Simulation summary

* Sr/CdSe(0001) metal-semiconductor junction: r2SCAN with HSE06 band edges (remark: this method failed a lab check: a barrier's change between two contacts on one III–V crystal; this method failed a lab check: a barrier's change between two nitrides or other such compounds on Si or Ge) electron barrier -0.51 eV, hole barrier 1.93 eV